Calculated properties

Q: What does RPBE on r2SCAN geometries give for Ni in solid solution in WC (space group P-6m2, no. 187) (element-rich limits at μ<sub>i</sub> = μ<sub>i</sub>(pure element) or where a vacancy formation energy reaches zero, other compounds neglected) (remark: the same calculation in r2SCAN missed its lab check)?
A: The equilibrium E<sub>a</sub> for W-vacancy-assisted diffusion from the ground-state site, W-rich is 8.87 eV, the W-rich equilibrium activation enthalpy of diffusion via V_C, with its most stable site as the zero of energy is 5.84 eV, the C-rich equilibrium activation enthalpy of diffusion via V_W, with its most stable site as the zero of energy is 8.46 eV and the equilibrium E<sub>a</sub> for C-vacancy-assisted diffusion from the ground-state site, C-rich is 7.06 eV.